Q: What does transition-state theory on r2SCAN+rVV10 give for the etch step (*O)3Si(OH) + HF(g) + HF(g) → (*O)2SiF(OH) + *OH + HF(g) (HF breaking the Si-O back bond, with a second HF as the proton's relay) on α-quartz SiO2(10-10) with 7.6 vicinal silanols per nm² (1.31 nm² cell) (remark: this method missed its lab check on barriers; the products lie above the transition state)?
A: The log10 of the rate constant in s⁻¹ for reaction from the adsorbed state at 25 °C is -16.8, the log10 of the rate constant in s⁻¹ for reaction from the adsorbed state at 250 °C is -4.6 and the log10 of the rate constant in s⁻¹ for reaction from the adsorbed state at 600 °C is 1.8.

Task: estimate the transition-state theory on r2SCAN+rVV10 result for the reaction O-H* + AlMe2(OiPr) → O-AlMe(OiPr)* + CH4 (first ligand exchange) on Si(100)-(2×1) fully terminated by H–Si–Si–OH dimers, all oriented the same way along the row (in-plane supercell area of 1.18 nm²) (remark: this method missed its lab check on barriers).
Answer: log10 of the rate constant (s⁻¹) for reaction from the adsorbed state at 100 °C 3.6, log10 of the rate constant (s⁻¹) for reaction from the adsorbed state at 200 °C 5.4, log10 of the rate constant (s⁻¹) for reaction from the adsorbed state at 300 °C 6.7 and log10 of the rate constant (s⁻¹) for reaction from the adsorbed state at 400 °C 7.5

Q: What does transition-state theory on rev-vdW-DF2//r2SCAN+rVV10 give for the etch step (*Ge)GeH2(OH) → *GeH + GeH(OH)(g) (GeH(OH) leaving) on H-covered Ge(111) with one adatom bound to each topmost Ge (simulation cell of 1.25 nm²) (remark: r2SCAN+rVV10 missed its lab check on barriers)?
A: The log10 of the barrier-crossing rate constant in s⁻¹ at 25 °C is -9.7, the log10 of the barrier-crossing rate constant in s⁻¹ at 250 °C is 0.6 and the log10 of the barrier-crossing rate constant in s⁻¹ at 600 °C is 6.1.